First-principles data

With WC, we obtain for Sr2MgSbAs in Cmc21 (remark: doubtful) a me* of 0.15 mₑ. With WC, we obtain for H4KNa3Pt2 in P-4m2 a me* of 0.35 mₑ. With HSE06 hybrid DFT, we obtain for BeGe2MgSb4 in I-4 a me* of 0.18 mₑ. With WC, we obtain for Au3Se4V in P-43m (remark: doubtful) a me* of 0.48 mₑ. With DFT (PBEsol), we obtain for Mg3Se3TeZn in Cm a me* of 0.16 mₑ. With mBJ, we obtain for AgAsO4Zn in I-4 a me* of 0.49 mₑ. Calculations on Ge4Mg2S3Se3 in Cm with HISS yield a me* of 0.25 mₑ. With r2SCAN meta-GGA, we obtain for AlAsO4 in I4_1/amd a me* of 0.35 mₑ. With MS1, we obtain for Al4CaO8Sr in Pm (remark: doubtful) a me* of 0.47 mₑ. With PBEsol+D3, we obtain for MgSSe2TeZn3 in Cm a me* of 0.12 mₑ. With r²SCAN+D4, we obtain for AlCsS2 in C2/c a me* of 0.34 mₑ. With r2SCAN meta-GGA, we obtain for CsLi2RbSe2 in P4mm a me* of 0.30 mₑ. With DFT-LDA, we obtain for Ba2CdO3 in P-3m1 a me* of 0.33 mₑ. With HSE12s, we obtain for CuAs3O8 in C2/m (remark: doubtful: it relaxed to a cell whose proportions differ from the given one's by over 8%) a me* of 0.52 mₑ. Calculations on AlBiLaO6Sc in R3 with DFT (PBEsol) yield a me* of 0.45 mₑ. Calculations on Cd2PbZnSe4 in I-42m with r2SCAN meta-GGA yield a me* of 0.31 mₑ.